compound & symmetry & case & theory & remark & classical thermal barrier for electron capture from the 1D configuration-coordinate model, starting charge state +1 [eV] & Marcus barrier for electron capture in charge state +1 [eV] \\
\hline
monoclinic HfO2 & P21/c & interstitial Mo, net spin 1 μB at charge +1 and 0 μB at charge 0 & hybrid DFT (HSE06) & the spin is unsure; such barriers missed their lab check, and real ones can be far lower & 0.09 & 0.07 \\